Computed values

Compound & Space group & Functional & Volume per atom [Å3/atom] \\
\hline
trigonal TlPd$_2$S$_3$ & P$\bar{3}$m1, no. 164 & r²SCAN & 21.7 \\
Bi8AlBa4 & #25 & r²SCAN+rVV10 & 35.5 \\
Y4RuPt3 & P4/mmm & r²SCAN & 20.7 \\
PdCrGeO6 & P42nm & r²SCAN & 9.8 \\
monoclinic TlPb$_2$OsO$_6$ & P2$_1$/c, no. 14 & r²SCAN & 15.6 \\
KAgY2F8 & Pmmm & r²SCAN & 14.7 \\
cubic LuPdCuCd & F$\bar{4}$3m, no. 216 & r²SCAN & 17.9 \\
Sc2MgCo2 & P4/m & r²SCAN & 17.4 \\
tetragonal Sr$_2$CaMg$_2$ & P4/mbm, no. 127 & r²SCAN & 40.5 \\
CoNiP & F-43m & r²SCAN & 11.5 \\
tetragonal Cu$_2$PtIn & P4/mmm, no. 123 & r²SCAN & 14.6 \\
Ba6AgIn5 & Cmmm & r²SCAN & 38.0 \\